Relaxed structures from a DFT study of CH3CHCH2 adsorbed on Sc/Si-terminated ScSi(010) (axes c < a < b)

They can include metastable forms and reference structures, such as a clean host or a free molecule. Learned potentials proposed many of the starting structures, and made any amorphous part.

A slab (C3H6Sc32Si32), relaxed in rev-vdW-DF2 with the first 32 atoms held:
73
Lattice="10.8048 0 0 -0.896 10.7675 0 0 0 25" pbc="T T F"
Sc 0.619 0.673 6
Sc 6.022 0.673 6
Sc 3.096 3.365 6
Sc 8.499 3.365 6
Sc 0.171 6.057 6
Sc 5.574 6.057 6
Sc 2.648 8.749 6
Sc 8.051 8.749 6
Si 3.321 0.673 6.562
Si 8.723 0.673 6.562
Si 0.395 3.365 6.562
Si 5.798 3.365 6.562
Si 2.873 6.057 6.562
Si 8.275 6.057 6.562
Si -0.053 8.749 6.562
Si 5.35 8.749 6.562
Si 4.559 2.019 8.182
Si 9.961 2.019 8.182
Si 1.634 4.711 8.182
Si 7.036 4.711 8.182
Si 4.111 7.403 8.182
Si 9.514 7.403 8.182
Si 1.186 10.095 8.182
Si 6.588 10.095 8.182
Sc 1.858 2.019 8.744
Sc 7.26 2.019 8.744
Sc 4.335 4.711 8.744
Sc 9.738 4.711 8.744
Sc 1.41 7.403 8.744
Sc 6.812 7.403 8.744
Sc 3.887 10.095 8.744
Sc 9.289 10.095 8.744
Sc 4.556 2.016 10.936
Sc 9.959 2.017 10.943
Sc 1.628 4.701 10.95
Sc 7.023 4.722 10.923
Sc 4.108 7.4 10.938
Sc 9.512 7.402 10.932
Sc 1.197 10.082 10.925
Sc 6.598 10.108 10.957
Si 1.86 2.013 11.501
Si 7.253 2.021 11.498
Si 4.315 4.705 11.503
Si 9.736 4.713 11.494
Si 1.407 7.383 11.501
Si 6.81 7.42 11.501
Si 3.904 10.095 11.506
Si 9.29 10.093 11.499
Si 0.665 0.628 13.074
Si 8.45 3.413 13.062
Si 6.051 0.679 13.176
Si 3.062 3.354 13.162
Si 0.163 6.021 13.155
Si 5.558 6.065 13.16
Si 2.657 8.734 13.16
Si 8.053 8.776 13.161
Sc 3.337 0.658 13.576
Sc 5.777 3.376 13.571
Sc 2.859 6.041 13.599
Sc 8.257 6.077 13.568
Sc -0.041 8.726 13.565
Sc 5.354 8.753 13.595
Sc 8.846 0.814 13.779
Sc 0.257 3.199 13.858
C 9.762 1.908 15.598
H 8.648 2.103 15.62
H 8.737 10.446 15.694
C -0.229 3.04 16.054
H 10.047 4.006 16.114
C 10.071 0.562 16.23
H 0.355 0.39 16.252
H 0.424 2.882 16.92
H 9.68 0.493 17.261

A slab (C3H6Sc32Si32), relaxed in rev-vdW-DF2 with the first 32 atoms held:
73
Lattice="10.8048 0 0 -0.896 10.7675 0 0 0 25" pbc="T T F"
Sc 0.619 0.673 6
Sc 6.022 0.673 6
Sc 3.096 3.365 6
Sc 8.499 3.365 6
Sc 0.171 6.057 6
Sc 5.574 6.057 6
Sc 2.648 8.749 6
Sc 8.051 8.749 6
Si 3.321 0.673 6.562
Si 8.723 0.673 6.562
Si 0.395 3.365 6.562
Si 5.798 3.365 6.562
Si 2.873 6.057 6.562
Si 8.275 6.057 6.562
Si -0.053 8.749 6.562
Si 5.35 8.749 6.562
Si 4.559 2.019 8.182
Si 9.961 2.019 8.182
Si 1.634 4.711 8.182
Si 7.036 4.711 8.182
Si 4.111 7.403 8.182
Si 9.514 7.403 8.182
Si 1.186 10.095 8.182
Si 6.588 10.095 8.182
Sc 1.858 2.019 8.744
Sc 7.26 2.019 8.744
Sc 4.335 4.711 8.744
Sc 9.738 4.711 8.744
Sc 1.41 7.403 8.744
Sc 6.812 7.403 8.744
Sc 3.887 10.095 8.744
Sc 9.289 10.095 8.744
Sc 4.56 2.013 10.944
Sc 9.959 2.021 10.934
Sc 1.634 4.714 10.942
Sc 7.038 4.71 10.937
Sc 4.114 7.396 10.934
Sc 9.515 7.4 10.943
Sc 1.187 10.095 10.94
Sc 6.59 10.096 10.939
Si 1.857 2.018 11.494
Si 7.256 2.016 11.498
Si 4.335 4.702 11.494
Si 9.74 4.715 11.496
Si 1.41 7.41 11.513
Si 6.82 7.406 11.494
Si 3.888 10.087 11.496
Si 9.291 10.092 11.5
Si 0.606 0.689 13.125
Si 2.667 8.738 13.138
Si 6.012 0.668 13.164
Si 3.096 3.352 13.165
Si 8.496 3.367 13.159
Si 0.175 6.062 13.167
Si 5.58 6.051 13.154
Si 8.057 8.751 13.157
Sc 3.301 0.646 13.609
Sc 8.719 0.677 13.569
Sc 0.391 3.369 13.569
Sc 5.796 3.36 13.577
Sc 2.884 6.046 13.567
Sc 8.278 6.059 13.574
Sc 5.356 8.739 13.565
Sc -0.032 8.775 13.662
H 2.127 0.676 15.844
H 2.842 10.548 15.766
H 1.751 8.395 16.11
C 1.114 9.286 16.109
C -0.24 9.129 16.208
C 1.832 10.596 16.237
H 10.124 8.135 16.322
H 9.893 9.983 16.314
H 2.935 0.073 17.294

A slab (C3H6Sc32Si32), relaxed in rev-vdW-DF2 with the first 32 atoms held:
73
Lattice="10.8048 0 0 -0.896 10.7675 0 0 0 25" pbc="T T F"
Sc 0.619 0.673 6
Sc 6.022 0.673 6
Sc 3.096 3.365 6
Sc 8.499 3.365 6
Sc 0.171 6.057 6
Sc 5.574 6.057 6
Sc 2.648 8.749 6
Sc 8.051 8.749 6
Si 3.321 0.673 6.562
Si 8.723 0.673 6.562
Si 0.395 3.365 6.562
Si 5.798 3.365 6.562
Si 2.873 6.057 6.562
Si 8.275 6.057 6.562
Si -0.053 8.749 6.562
Si 5.35 8.749 6.562
Si 4.559 2.019 8.182
Si 9.961 2.019 8.182
Si 1.634 4.711 8.182
Si 7.036 4.711 8.182
Si 4.111 7.403 8.182
Si 9.514 7.403 8.182
Si 1.186 10.095 8.182
Si 6.588 10.095 8.182
Sc 1.858 2.019 8.744
Sc 7.26 2.019 8.744
Sc 4.335 4.711 8.744
Sc 9.738 4.711 8.744
Sc 1.41 7.403 8.744
Sc 6.812 7.403 8.744
Sc 3.887 10.095 8.744
Sc 9.289 10.095 8.744
Sc 9.976 2.003 10.922
Sc 1.631 4.708 10.935
Sc 7.035 4.708 10.941
Sc 4.096 7.415 10.925
Sc 9.505 7.394 10.949
Sc 1.183 10.092 10.939
Sc 6.585 10.091 10.935
Sc 4.57 2.033 10.96
Si 1.876 2.02 11.506
Si 7.264 2.01 11.494
Si 4.327 4.715 11.498
Si 9.741 4.706 11.493
Si 1.389 7.397 11.503
Si 6.807 7.404 11.497
Si 3.885 10.113 11.505
Si 9.286 10.073 11.503
Si 8.551 3.312 13.06
Si 5.52 6.104 13.071
Si 0.63 0.658 13.161
Si 6.028 0.704 13.174
Si 3.124 3.374 13.175
Si 0.133 6.044 13.159
Si 8.041 8.709 13.162
Si 2.631 8.758 13.161
Sc 8.737 0.647 13.569
Sc 3.327 0.68 13.599
Sc 0.412 3.35 13.579
Sc 2.846 6.069 13.572
Sc -0.069 8.732 13.599
Sc 5.33 8.768 13.573
Sc 5.923 3.5 13.748
Sc 8.13 5.891 13.835
C 6.917 4.533 15.537
H 7.167 3.463 15.745
H 5.842 4.741 15.766
C 7.882 5.487 16.085
H 9.559 4.119 16.295
H 7.434 6.377 16.55
C 9.074 4.943 16.85
H 9.841 5.713 17.024
H 8.788 4.525 17.838

A slab (C3H6Sc32Si32), relaxed in rev-vdW-DF2 with the first 32 atoms held:
73
Lattice="10.8048 0 0 -0.896 10.7675 0 0 0 25" pbc="T T F"
Sc 0.619 0.673 6
Sc 6.022 0.673 6
Sc 3.096 3.365 6
Sc 8.499 3.365 6
Sc 0.171 6.057 6
Sc 5.574 6.057 6
Sc 2.648 8.749 6
Sc 8.051 8.749 6
Si 3.321 0.673 6.562
Si 8.723 0.673 6.562
Si 0.395 3.365 6.562
Si 5.798 3.365 6.562
Si 2.873 6.057 6.562
Si 8.275 6.057 6.562
Si -0.053 8.749 6.562
Si 5.35 8.749 6.562
Si 4.559 2.019 8.182
Si 9.961 2.019 8.182
Si 1.634 4.711 8.182
Si 7.036 4.711 8.182
Si 4.111 7.403 8.182
Si 9.514 7.403 8.182
Si 1.186 10.095 8.182
Si 6.588 10.095 8.182
Sc 1.858 2.019 8.744
Sc 7.26 2.019 8.744
Sc 4.335 4.711 8.744
Sc 9.738 4.711 8.744
Sc 1.41 7.403 8.744
Sc 6.812 7.403 8.744
Sc 3.887 10.095 8.744
Sc 9.289 10.095 8.744
Sc 4.563 2.016 10.942
Sc 9.966 2.027 10.935
Sc 1.644 4.707 10.942
Sc 7.039 4.718 10.931
Sc 4.11 7.394 10.938
Sc 9.51 7.415 10.94
Sc 1.176 10.09 10.935
Sc 6.588 10.104 10.955
Si 1.861 2.016 11.5
Si 7.26 2.02 11.497
Si 4.345 4.701 11.512
Si 9.742 4.719 11.48
Si 1.409 7.4 11.489
Si 6.812 7.409 11.501
Si 3.885 10.095 11.485
Si 9.282 10.107 11.516
Si 6.008 0.655 13.141
Si 8.512 3.395 13.101
Si 2.647 8.745 13.15
Si 0.615 0.674 13.152
Si 3.107 3.358 13.174
Si 5.578 6.048 13.166
Si 0.171 6.055 13.156
Si 8.046 8.766 13.175
Sc 3.317 0.662 13.565
Sc 5.837 3.341 13.619
Sc 0.392 3.362 13.573
Sc 2.866 6.058 13.576
Sc 8.279 6.065 13.567
Sc -0.045 8.74 13.571
Sc 5.339 8.741 13.569
Sc 8.703 0.734 13.689
H 7.149 3.467 15.737
H 5.626 2.457 15.894
H 6.889 0.412 15.993
C 7.47 1.338 16.04
C 8.838 1.257 16.15
C 6.675 2.589 16.238
H 9.334 0.286 16.256
H 9.448 2.14 16.353
H 6.597 2.872 17.303

A slab (C3H6Sc32Si32), relaxed in rev-vdW-DF2 with the first 32 atoms held:
73
Lattice="10.8048 0 0 -0.896 10.7675 0 0 0 25" pbc="T T F"
Sc 0.619 0.673 6
Sc 6.022 0.673 6
Sc 3.096 3.365 6
Sc 8.499 3.365 6
Sc 0.171 6.057 6
Sc 5.574 6.057 6
Sc 2.648 8.749 6
Sc 8.051 8.749 6
Si 3.321 0.673 6.562
Si 8.723 0.673 6.562
Si 0.395 3.365 6.562
Si 5.798 3.365 6.562
Si 2.873 6.057 6.562
Si 8.275 6.057 6.562
Si -0.053 8.749 6.562
Si 5.35 8.749 6.562
Si 4.559 2.019 8.182
Si 9.961 2.019 8.182
Si 1.634 4.711 8.182
Si 7.036 4.711 8.182
Si 4.111 7.403 8.182
Si 9.514 7.403 8.182
Si 1.186 10.095 8.182
Si 6.588 10.095 8.182
Sc 1.858 2.019 8.744
Sc 7.26 2.019 8.744
Sc 4.335 4.711 8.744
Sc 9.738 4.711 8.744
Sc 1.41 7.403 8.744
Sc 6.812 7.403 8.744
Sc 3.887 10.095 8.744
Sc 9.289 10.095 8.744
Sc 4.557 2.017 10.939
Sc 9.96 2.017 10.94
Sc 1.632 4.713 10.943
Sc 7.032 4.717 10.934
Sc 4.109 7.402 10.937
Sc 9.513 7.398 10.941
Sc 1.188 10.092 10.934
Sc 6.587 10.1 10.943
Si 1.856 2.021 11.5
Si 7.258 2.025 11.496
Si 4.326 4.706 11.495
Si 9.736 4.702 11.514
Si 1.407 7.398 11.496
Si 6.811 7.411 11.494
Si 3.891 10.097 11.498
Si 9.29 10.094 11.494
Si 0.632 0.655 13.124
Si 8.479 3.374 13.138
Si 6.031 0.677 13.164
Si 3.089 3.362 13.158
Si 0.167 6.049 13.168
Si 5.566 6.062 13.153
Si 2.651 8.746 13.159
Si 8.051 8.761 13.164
Sc 3.324 0.668 13.57
Sc 8.742 0.699 13.609
Sc 5.79 3.373 13.565
Sc 2.869 6.054 13.575
Sc 8.262 6.066 13.567
Sc -0.049 8.744 13.569
Sc 5.351 8.752 13.577
Sc 0.372 3.336 13.664
H 9.913 0.647 15.839
H 8.297 1.535 15.776
C 10.021 2.803 16.115
H 9.38 3.69 16.119
C 9.31 1.49 16.241
C 0.569 2.969 16.212
H 1.25 2.121 16.313
H 1.002 3.966 16.327
H 9.111 1.236 17.298
